Calculated properties

1. wurtzite AlSb, T/K = 600: r2SCAN+rVV10 3rd-order/2nd-order force ratio in percent for thermal displacements with classical statistics 24, Γ_4ph as a percentage of Γ_total for heat-carrying phonons 34, 100 × κC/(κP + κC) 0.00
2. ClO₃SeYb in Pnma, #62, T/K = 300: DFT-r2SCAN 3rd-order/2nd-order force ratio in percent for thermal displacements with classical statistics 16, Γ_4ph as a percentage of Γ_total for heat-carrying phonons 32, 100 × κC/(κP + κC) 17
3. ordered Hf₀.₅Ti₀.₅S₂ in P2/m, #10, T/K = 300: r2SCAN+rVV10 3rd-order/2nd-order force ratio in percent for thermal displacements with classical statistics 17, Γ_4ph as a percentage of Γ_total for heat-carrying phonons 16, 100 × κC/(κP + κC) 8
4. Ag₃SSe₃V in R3m, #160, T/K = 300: r2SCAN+rVV10 3rd-order/2nd-order force ratio in percent for thermal displacements with classical statistics 22, Γ_4ph as a percentage of Γ_total for heat-carrying phonons 45, 100 × κC/(κP + κC) 7
5. hexagonal TeZn in P6₃mc, #186, T/K = 300: r2SCAN+rVV10 3rd-order/2nd-order force ratio in percent for thermal displacements with classical statistics 22, Γ_4ph as a percentage of Γ_total for heat-carrying phonons 22, 100 × κC/(κP + κC) 0.00
6. YVSe4 in P-1, at 600 K: r2SCAN+rVV10 3rd-order/2nd-order force ratio in percent for thermal displacements with classical statistics 25, Γ_4ph as a percentage of Γ_total for heat-carrying phonons 14, 100 × κC/(κP + κC) 16
7. delafossite CuInO2 in R-3m, at 600 K: DFT-r2SCAN 3rd-order/2nd-order force ratio in percent for thermal displacements with classical statistics 28, Γ_4ph as a percentage of Γ_total for heat-carrying phonons 19, 100 × κC/(κP + κC) 1
8. AuCr₄InS₈ in F-43m, #216, T/K = 600: DFT-r2SCAN 3rd-order/2nd-order force ratio in percent for thermal displacements with classical statistics 23, Γ_4ph as a percentage of Γ_total for heat-carrying phonons 21, 100 × κC/(κP + κC) 17
9. AsRhSe in P2₁3, #198, T/K = 600: DFT-r2SCAN 3rd-order/2nd-order force ratio in percent for thermal displacements with classical statistics 16, Γ_4ph as a percentage of Γ_total for heat-carrying phonons 9, 100 × κC/(κP + κC) 1
10. Pa2N3Cl in C2/m, at 600 K: r2SCAN+rVV10 3rd-order/2nd-order force ratio in percent for thermal displacements with classical statistics 16, Γ_4ph as a percentage of Γ_total for heat-carrying phonons 11, 100 × κC/(κP + κC) 11
11. AuF₆Pd in P-1, #2, T/K = 300: r2SCAN+rVV10 3rd-order/2nd-order force ratio in percent for thermal displacements with classical statistics 19, Γ_4ph as a percentage of Γ_total for heat-carrying phonons 17, 100 × κC/(κP + κC) 8
12. AuCuS₂Se₂ in P2₁/m, #11, T/K = 300: DFT-r2SCAN 3rd-order/2nd-order force ratio in percent for thermal displacements with classical statistics 19, Γ_4ph as a percentage of Γ_total for heat-carrying phonons 7, 100 × κC/(κP + κC) 2